First-principles data

* amorphous HfO2 with 6.7 OH per nm², surface O atom (bonded to H and Hf, and to Hf of the adsorbate; donating an H bond to O; 0.9 Å below the adsorbate-free surface's top heavy atom) beside the adsorbed product of the step O-H* + O-Hf(NEtMe)3* → (O)2Hf(NEtMe)2* + HNEtMe (earlier: Hf(NEtMe)4 binds at O-H and loses NEtMe as HNEtMe), coverage 0.84 per nm²: r²SCAN on r²SCAN+rVV10 geometries (remark: one small patch, and a learned potential made the glass; the product may have lower forms) Bader charge of O (ground state) -1.32 e, Bader charge of O (with the core hole, counting its charge) -1.01 e
* unfunctionalized (0001) face of hexagonal La₂O₃, surface O atom (bonded to 4 La; 1.3 Å below the adsorbate-free surface's top heavy atom; one of 2 alike) beside reacted Si2Cl6 (split into Cl4Si2 (on La and O) and 2 × Cl (on La)), surface coverage 0.83 nm⁻²: r²SCAN on r²SCAN+rVV10 geometries (remark: other products may be lower; a little less sure, as it converged slowly) Bader charge of O (with the core hole, counting its charge) -0.85 e
* α-Al₂O₃ with a hydroxylated (0001) facet carrying terminal OH at 5.1 nm⁻² and bridged OH at 5.1 nm⁻², surface O atom (bonded to 3 Al; accepting an H bond from O; 2.4 Å below the adsorbate-free surface's top heavy atom) beside intact adsorbed pyridine, surface coverage 0.73 nm⁻²: r²SCAN on r²SCAN+rVV10 geometries (remark: a bond of the surface opens) Bader charge of O (ground state) -1.63 e, Bader charge of O (with the core hole, counting its charge) -0.93 e
* OCH₃-functionalized α-cristobalite SiO₂(101) (4.9 groups/nm²), surface O atom (bonded to C and Si, and to Hf of the adsorbate; 0.8 Å below the adsorbate-free surface's top heavy atom) beside intact adsorbed HfCl4, surface coverage 0.61 nm⁻²: r²SCAN on r²SCAN+rVV10 geometries Bader charge of O (ground state) -1.38 e, Bader charge of O (with the core hole, counting its charge) -0.80 e
* HfZrO4 (Pc), Si on Hf's site next to Ta on Hf's site, polar orthorhombic phase, Hf and Zr in alternate (001) planes, charge -1, atom: O with 1 Ta at 1.93 Å, 2 Zr at 2.12 to 2.22 Å and 1 O at 2.44 Å, 1.9 Å from the defect: r²SCAN Bader charge of O (ground state) -1.26 e, change in the Bader charge of O (from the perfect crystal) 0.08 e
* monoclinic zirconia (P2₁/c, #14), Nb_Zr-Si_Zr associate, charge state +1: r²SCAN Bader charge of O (one atom 1.6 Å from the defect's centre) -1.23 e, Bader charge of O (one atom 1.7 Å from the defect's centre) -1.26 e, Bader charge of O (one atom 2.1 Å from the defect's centre) -1.50 e, Bader charge of O (mean over 2 atoms 2.4 Å from the defect's centre) -1.50 e, Bader charge of O (one atom 2.7 Å from the defect's centre) -1.31 e, Bader charge of O (one atom 2.8 Å from the defect's centre) -1.32 e